A Re atom occupying an Ir lattice site (Re_Ir) in A15 Ti3Ir [No. 223] (on 1 of 8 sublattice sites) was studied in HSE06, where its mean density of states in a window of roughly ±0.4 eV centred on E_F equals 0.914 states/eV per atom.
Within PBEsol, a neutral missing Cu atom (V_Cu) (8-fold site) in TiCu5In2 [No. 123] (supercell size: 32 atoms) is found to have a mean density of states in a window of roughly ±0.4 eV centred on E_F of 0.440 states/eV per atom.
Within HISS, ScIrGa [No. 62] is found to have a mean density of states in a window of roughly ±0.4 eV centred on E_F of 0.399 states/eV per atom.
Within HSE06, O substituting for N (site 3 of 5) in Nb5V3C3N5 [P3m1] (20% O) is found to have a mean density of states in a window of roughly ±0.4 eV centred on E_F of 0.290 states/eV per atom.
Within vdW-DF3-opt2, Zr8ZnO9 [No. 146] (far configuration) is found to have a mean density of states in a window of roughly ±0.4 eV centred on E_F of 0.372 states/eV per atom.
A Lu atom occupying an Y lattice site (Lu_Y) in YCu3Al2 [No. 65] (on 1 of 6 sublattice sites) was studied in r2SCAN+SOC, where its mean density of states in a window of roughly ±0.4 eV centred on E_F equals 0.370 states/eV per atom.
A neutral missing Zn atom (V_Zn) in RhPt2Zn [No. 65] (supercell size: 32 atoms) was studied in HISS, where its mean density of states in a window of roughly ±0.4 eV centred on E_F equals 0.543 states/eV per atom.
Within PBEsol, neutral He at an interstitial site (He_i) in Ir2B3 [No. 194] (supercell size: 70 atoms) (remark: doubtful: the cells may differ in a second way, such as a distortion that only some of them made, so their differences needn't come from the stated change) is found to have a mean density of states in a window of roughly ±0.4 eV centred on E_F of 0.228 states/eV per atom.
A Sn atom occupying an In lattice site (Sn_In) (10-fold site) in BaLa3In2 [No. 26] (on 1 of 8 sublattice sites) was studied in WC, where its mean density of states in a window of roughly ±0.4 eV centred on E_F equals 1.117 states/eV per atom.
Within HSE06, Fe substituting for Pt (site 7 of 7) in Pt7NiSi8 [Pm] (1 in 14) is found to have a mean density of states in a window of roughly ±0.4 eV centred on E_F of 0.182 states/eV per atom.
Within PBEsol, Nb substituting for Fe in L12 Fe3Pt [Pm-3m] (1 in 24) is found to have a mean density of states in a window of roughly ±0.4 eV centred on E_F of 1.218 states/eV per atom, a spin polarisation of the electronic states near the Fermi level of -24.50 %, a total magnetic moment per cell of 58.8 μB and a largest local magnetic moment (spin contribution) of 2.593 μB.
An Al atom occupying a Mg lattice site (Al_Mg) in MgYZn [No. 157] (on 1 of 9 sublattice sites) was studied in r2SCAN, where its mean density of states in a window of roughly ±0.4 eV centred on E_F equals 0.617 states/eV per atom.